Computed values

DFT (PBEsol) predicts that LaAuS2 (Pnnm) has a formation energy from the elements of -1.39 eV/atom.
TM gives LaAlH6 (R-3m) a formation energy from the elements of -0.33 eV/atom.
BEEF-vdW gives Cd3Hg2Te5 (Imm2) a formation energy from the elements of -0.28 eV/atom.
RPA@r2SCAN gives AlGa (Cmcm) (remark: doubtful: it includes the strain energy of another functional's geometry) a formation energy from the elements of 0.14 eV/atom.
PET-MAD-S 1.6+D3(BJ) (machine-learned potential) predicts that C8H7ClO2Ru (P-1) ((001) in-plane biaxial strain of +1%) has a mean atomic volume of 11.6 Å³ per atom.
Experiment gives LiNbO3 (R3c) an optical gap of 3.8 eV (single crystal, approximate, absorption edge at 330 nm). PBE0 gives ilmenite-type LiNbO3 a calculated Eg of 6.37 eV.
DFT (r2SCAN) gives Ag3SbO4 (C2/c) (remark: doubtful: two programs disagree under PBEsol) a formation energy from the elements of -0.69 eV/atom.
rVV10 gives ZrPtS4 (P2/m) (uniaxially strained by +0.5% along [001]) an E_strained − E_unstrained of 0.131 meV atom⁻¹ and a uniaxial stress σ (positive in tension) of 0.403 GPa.
optB88-vdW gives monoclinic benzene (C6H6) (P2_1/c) ((001) in-plane biaxial strain of -3%) a me* of 1.67 m₀.
PET-OMat-S (machine-learned potential) predicts that Fe2Ni5Pd5 (Pmm2) (Pmm2 site ordering, fraction of unlike pairs = 38%) has an energy per atom referenced to the Pmmm-ordered phase with 67% unlike pairs of 8.548 meV atom⁻¹.
TM gives Sr3CaO4 (Pm-3m) a mean atomic volume of 16.5 Å³ per atom.
DFT (LDA) gives KNaMnH6 (P4/nmm) a formation energy from the elements of -0.11 eV/atom.
DFT (PBEsol) gives Hf6C3N (C2) a N(E) within ~0.2 eV of EF of 0.410 states/eV per atom.
DD-RSH-CAM gives FrAg2CuTe2 (C2/m) a calculated Eg of 3.57 eV.
DFT (PBEsol) predicts that Sr2Ca2Bi2Se (I4/mmm) (2 GPa) has a median ħω of optical transitions of 2.566 eV.
hybrid DFT (HSE06) predicts that Al7PAs2Sb4 (R3m) (at 4 GPa) has a calculated Eg of 1.11 eV.
N12 predicts that LaBiO3 (C2/m) (remark: doubtful) has a hole effective mass mh* harmonically averaged over directions of 3.310 m₀.
PET-OMat-S (machine-learned potential) gives Pd2Ge3Si (Aem2) a modulus of rigidity (Hill average) of 24.80 GPa, a Young's modulus (Voigt–Reuss–Hill average) of 69.11 GPa, a ν_VRH of 0.393, an isotropic aggregate VP of 4.397 km s⁻¹, a transverse acoustic velocity vT in polycrystalline form of 1.843 km s⁻¹ and a Debye temperature from elastic constants of 239.5 K.
revM11 gives Rb2Ga2As2O (C2/m) (using the Rb2In2As2O cell parameters) a calculated Eg of 4.96 eV.
rSCAN predicts that KVCl6 (F-43m) (uniaxially strained by -1% along [111]) has a calculated smallest direct gap of 1.042 eV.
DFT (PBEsol) gives Ta4Mo3 (P6/mmm) (remark: without LO-TO splitting) a maximum zone-center phonon frequency (no LO-TO splitting) of 326 cm⁻¹.
DFT (PBEsol) predicts that Sc2ZrAs3 (I4/mmm) has a N(E) within ~0.2 eV of EF of 0.294 states/eV per atom.
DFT (r2SCAN) predicts that AgRu2Al3In (Amm2) (+1.2% biaxial strain in the (001) plane) has a unit-cell edge length a of 4.692 Å, a lattice parameter b of 4.685 Å, a unit-cell parameter c of 19.89 Å, a theoretical density of 7.683 g/cc, an average distance from each atom to its closest neighbor of 2.635 Å and a smallest first-neighbour distance of silver of 2.699 Å.
DFT (PBEsol) predicts that SrLi2Au2Al2 (R-3m) (remark: without LO-TO splitting) has a maximum zone-center phonon frequency (no LO-TO splitting) of 361 cm⁻¹.